FeInF6 (R-3) by r2SCAN+U => 2p orbital population per F atom (occupied states) 5.7, centroid of the occupied F 2p PDOS (E_VBM = 0) -2.07 eV
rhombohedral RbLaSeS (R3m, no. 160) by r2SCAN+rVV10 => formation energy relative to the convex hull 4 meV atom⁻¹, cohesive energy of the solid 4.84 eV atom⁻¹, ρ 4.36 g/cc